Simulation summary

clean tungsten (110) surface, isopropoxodimethylaluminium adsorbed on a full inhibitor layer of butanethiol (bound by BuSH → C4H9* + S* + ½ H2; 2.7 per nm²), less one molecule per cell,, 1.48 nm² cell by transition-state theory on r²SCAN+rVV10 (remark: not checked against measurements; with estimated vibrations) → k<sub>B</sub> T² d ln k<sub>des</sub>/dT for molecular desorption at 250 °C 2.42 eV, log10 of the prefactor of molecular desorption in s⁻¹ at 250 °C 19.9, log10 of the rate constant for non-dissociative desorption in s⁻¹ at 150 °C -8.9, log10 of the rate constant for non-dissociative desorption in s⁻¹ at 250 °C -3.4, log10 of the rate constant for non-dissociative desorption in s⁻¹ at 350 °C 0.3
a-Si<sub>3</sub>N<sub>4</sub> slab terminated by NH<sub>2</sub> (4.3 nm⁻²) and NH (4.3 nm⁻²), MoO2Cl2 adsorbed on a full inhibitor layer of benzenethiol (bound by PhSH + NH2* → C6H5S* + NH3; 3.4 per nm²), 1.16 nm² cell by transition-state theory on HSE06-D3(BJ)//r²SCAN+rVV10 (remark: not checked against measurements; one patch of a glass that a learned potential made; the slab has a lower form; with estimated vibrations) → k<sub>B</sub> T² d ln k<sub>des</sub>/dT for molecular desorption at 400 °C 0.80 eV, log10 of the rate constant for non-dissociative desorption in s⁻¹ at 250 °C 9.9, log10 of the rate constant for non-dissociative desorption in s⁻¹ at 400 °C 11.6, log10 of the rate constant for non-dissociative desorption in s⁻¹ at 550 °C 12.7